DFT results

gaseous Fe(acac)3⁺ (triplet, cation of: tris(acetylacetonato)iron) was studied in B2GP-PLYP-D3(BJ)//ωB97X-D3(BJ) (remark: a ground state's spin is unsure), where its electronic energy of the septet relative to the triplet equals 0.15 eV.